Computed values

According to r2SCAN, Sr$_2$Au$_6$InGa in C2/m, no. 12 has a resistivity times mean free path along worst axis of 36.6 ×10⁻¹⁶ Ω m². At the r2SCAN level, La$_2$PdCu$_3$Zn$_4$ in P$\bar{4}$m2, no. 115 shows a resistivity times mean free path along worst axis of 26.0 ×10⁻¹⁶ Ω m². At the r2SCAN level, VRhPt in C2/m, no. 12 shows a resistivity times mean free path along worst axis of 66.4 ×10⁻¹⁶ Ω m². According to r2SCAN, Sr$_2$Pd$_3$Ga$_9$ in C2/c, no. 15 has a resistivity times mean free path along worst axis of 43.1 ×10⁻¹⁶ Ω m². At the r2SCAN level, Fe$_2$Pd$_6$Zn in Fmmm, no. 69 shows a resistivity times mean free path along worst axis of 28.7 ×10⁻¹⁶ Ω m². According to r2SCAN, Mg$_3$Ni$_2$Sn$_2$ in R$\bar{3}$m, no. 166 has a resistivity times mean free path along worst axis of 15.8 ×10⁻¹⁶ Ω m². At the r2SCAN level, TiPd$_3$Cu in Cmcm, no. 63 shows a resistivity times mean free path along worst axis of 24.6 ×10⁻¹⁶ Ω m².